Calculated properties

Hg$_{5}$Pb$_{3}$Te$_{8}$ in P3m1 by GGA-PBEsol => atomic volume 38.4 Å³/atom